Calculated properties

Within r2SCAN, monoclinic AlScN2 (space group C2/m) ((100)-plane biaxial strain: -3%) is found to have a ΔE vs. the undeformed cell of 33.98 meV/atom and an average in-plane stress (σxx + σyy)/2 (tensile > 0) of -19.25 GPa.
Within PBEsol, tetragonal Sn3Si7 (space group I-4m2) (-1.5% axial strain in the [110] direction) is found to have a ΔE vs. the undeformed cell of 1.402 meV/atom and a σ (uniaxial, tension positive) of -1.185 GPa.
Within PBEsol, orthorhombic CaPd2AsP3 (space group Imm2) ((001)-plane biaxial strain: +2.4%) is found to have a ΔE vs. the undeformed cell of 13.05 meV/atom and an average in-plane stress (σxx + σyy)/2 (tensile > 0) of 4.243 GPa.
tetragonal Ga4BAs5 (space group I-4m2) (+1% axial strain in the [100] direction) was studied in r²SCAN+D4, where its ΔE vs. the undeformed cell equals 0.884 meV/atom and its σ (uniaxial, tension positive) equals 1.367 GPa.